DFT results

compound; system; theory; remark; result
bare Cu(111) slab; "reaction C8H18O3P* + H2 → OctPO3H2 + H* at a full inhibitor layer of octylphosphonic acid (bound by OctPO3H2 → PC8H18O3* + ½ H2; 5.4 per nm²), cell footprint 1.48 nm², gas pressure set to 10 Pa"; transition-state theory on r²SCAN+rVV10; "this method missed its lab check on layers' densities and losses; a higher saddle may lie on the way"; "log10 of the reverse rate constant in s⁻¹ (250 °C) 9.1; log10 of the reaction probability per collision (250 °C) -11.4"
methylated amorphous SiO2 with 2.8 × 10¹⁴ Si-CH3/cm² and 1.4 × 10¹⁴ OH/cm² (SiOCH model); "reaction O-H* + Co(iPr-amd)2 → O-Co(iPr-amd)* + HiPr-amd (Co(iPr-amd)2 = bis(N,N'-diisopropylacetamidinato)cobalt) at a full inhibitor layer of (dimethylamino)trimethylsilane (bound by SiMe3(NMe2) + H* → SiC3H9* + C2H7N; 0.7 per nm²), cell footprint 1.45 nm², gas pressure set to 10 Pa"; transition-state theory on optB88-vdW//r²SCAN+rVV10; "not checked against measurements; from a constrained structure, not a true saddle; its electronic state is in doubt; one patch of a glass that a learned potential made; the slab may have a lower form; with estimated vibrations"; "log10 of the net rate per site in s⁻¹, ignoring competing reactions (150 °C) 1.0; log10 of the net rate per site in s⁻¹, ignoring competing reactions (250 °C) 1.2; log10 of the net rate per site in s⁻¹, ignoring competing reactions (350 °C) 1.2"
amorphous HfO2 surface bearing 6.7 OH groups per nm²; "(cyclopentadienyl)trimethoxohafnium adsorbed on a full inhibitor layer of acetic acid (bound by AcOH + OH* → C2H3O2* + H2O; 6.7 per nm²), less one molecule per cell,, 1.19 nm² surface unit cell"; transition-state theory on rev-vdW-DF2//r²SCAN+rVV10; "not checked against measurements; one patch of a glass that a learned potential made; with estimated vibrations"; log10 of the rate constant of molecular desorption in s⁻¹ (150 °C) 12.1
bare Mo(110) slab; "reaction C8H20NSi* → CH2* + C7H18NSi* at a full inhibitor layer of butyl(dimethylamino)dimethylsilane (bound by SiMe2(nBu)(NMe2) → SiC8H20N* + ½ H2; 2.0 per nm²), 1.54 nm² surface unit cell"; transition-state theory on optB88-vdW//r²SCAN+rVV10; "r2SCAN+rVV10 missed its lab check on layers' densities and losses; an unconfirmed saddle; faster ways of decomposing weren't searched; the product can fall back, so it assumes a further step that takes 1 s; the products may lie far above their lowest places; with estimated vibrations"; "log10 of the net rate per site in s⁻¹, ignoring competing reactions (150 °C) 1.4; log10 of the net rate per site in s⁻¹, ignoring competing reactions (250 °C) 1.2; log10 of the net rate per site in s⁻¹, ignoring competing reactions (350 °C) 1.0; log10 of the net rate per site in s⁻¹, ignoring competing reactions (450 °C) 0.8"
bare Ru(0001) slab; reaction Co(CO)3(NO) → Co(CO)2(NO)* + CO*, 1.01 nm² surface unit cell; optB88-vdW//r²SCAN+rVV10; "r2SCAN+rVV10 missed its lab check on barriers; the saddle may be that of another motion"; "activation barrier (from the adsorbed state) 0.08 eV; transition-state energy (relative to the separated reactants) -3.27 eV"
bare W(110) slab; "reaction [C4H9S]* + SiH3(NiPr2) → NiPr2* + [C4H9S]SiH3 (SiH3(NiPr2) = (diisopropylamino)silane) at a full inhibitor layer of butanethiol (bound by BuSH → C4H9S* + ½ H2; 6.1 per nm²), less one molecule per cell,, cell footprint 1.48 nm², gas pressure set to 10 Pa"; transition-state theory on rev-vdW-DF2//r²SCAN+rVV10; "not checked against measurements; from a constrained structure, not a true saddle; the reference layer relaxed to a lower form; with estimated vibrations"; log10 of the rate constant of the reaction from the adsorbed state in s⁻¹ (250 °C) -17.5
clean (100) surface of TiN; "reaction Ru(tmm)(CO)3 → Ru(tmm)(CO)2* + CO* (Ru(tmm)(CO)3 = tricarbonyl(trimethylenemethane)ruthenium) at a full inhibitor layer of 1,3-diisopropylimidazol-2-ylidene (bound by IiPr → C9H15N2* + ½ H2; 1.7 per nm²), 1.78 nm² surface unit cell"; r²SCAN+rVV10; "not checked against measurements; from a constrained structure, not a true saddle"; "transition-state energy (relative to the separated reactants) 0.13 eV; shift of the transition-state energy by the inhibitor (inhibited less uninhibited surface, each at its best site) 0.90 eV"
wurtzite CoO(0001) with 5.7 bridging OH per nm² (a model of cobalt's native oxide); "reaction [C4H9O3P]H* + MoCl5 → [C4H9O3P]MoCl4* + HCl at a full inhibitor layer of butylphosphonic acid (bound by BuPO3H2 → PC4H10O3* + H*; 2.8 per nm²), 1.40 nm² cell"; rev-vdW-DF2//r²SCAN+rVV10; "not checked against measurements; a chelated product may be lower; this method nearly closes the oxide's gap"; reaction energy (from the separated reactants to the adsorbed products) -1.00 eV